Simulation summary

| formula | case | functional | remark | core-electron binding energy shift ΔCEBE of In 3d from the In mean in the defect-free film [eV] |
|---|---|---|---|---|
| low-density a-InGaZnO₄ (ρ = 4.75 g/cm³) | In atom (with a share of the trapped electrons; neighbours O at 2.10, 2.23, 2.31, 2.43 and 2.45 Å; nearest metal In at 2.81 Å; 2.02 Å from the defect) at an O vacancy (charge 0; the missing O was bonded to 3 In and 1 Ga; nearest metals In at 2.0 Å, Ga at 2.0 Å, In at 2.2 Å, In at 2.5 Å and Zn at 3.5 Å) | HSE06 ΔSCF on r2SCAN geometries | not checked against measurements; a learned potential made the glass | -0.42 |
| amorphous indium gallium zinc oxide with an atomic ratio of In:Ga:Zn = 2:1:2 | In atom (with a share of the trapped electrons; neighbours O at 2.14, 2.15, 2.20 and 2.34 Å; nearest metal Ga at 2.69 Å; 1.87 Å from the defect) at an O vacancy holding one H (charge -1; as H on metal; the missing O was bonded to 1 In, 1 Ga and 2 Zn; nearest metals Ga at 1.5 Å, In at 1.9 Å, Zn at 2.2 Å, In at 3.0 Å and In at 3.6 Å) | LAK ΔSCF on r2SCAN geometries | not checked against measurements; a learned potential made the glass; metals trap two of the electrons, and in HSE06 such forms are almost never as stable as charge +1; without the cell's charged background, about 0.2 eV higher per unit of positive charge | -0.23 |
| In₂O₃ (amorphous) | In atom (neighbours O at 2.12, 2.13, 2.17, 2.19, 2.20 and 2.36 Å; nearest metal In at 3.22 Å; 3.09 Å from the defect) at interstitial H (charge +1; as a hydroxyl; nearest metals In at 2.5 Å, In at 2.6 Å, In at 2.9 Å, In at 3.1 Å and In at 3.3 Å) | HSE06 ΔSCF on r2SCAN geometries | not checked against measurements; a learned potential made the glass; the structure isn't a minimum in HSE06; without the cell's charged background, about 0.2 eV higher per unit of positive charge | 0.39 |